formula	space group	functional	result
BiHP4O12	P-1, triclinic	r²SCAN	mean Bader basin volume (Bi) 17.1 Å³; mean Bader basin volume (H) 1.5 Å³; mean Bader basin volume (P) 2.8 Å³; mean Bader basin volume (O) 16.2 Å³
MgIn4	I4/m, tetragonal	r²SCAN	width of hyperbolic range 0.00 eV; mean interband ε2 from 800 to 2500 nm 83
ordered Mg2.5Zn0.5N2	Pmmn, orthorhombic	r2SCAN shifted to the HSE06 gap	refractive index at long wavelengths 2.21; electronic permittivity 4.87; refractive index at 589 nm 2.39; birefringence at long wavelengths 0.092; birefringence at 589 nm 0.113; onset of direct absorption at 1 per μm 2.25 eV
CaLa2O2	I4/mmm	r2SCAN+rVV10	magnetisation 0.089 T; spin polarisation at Fermi level -1 %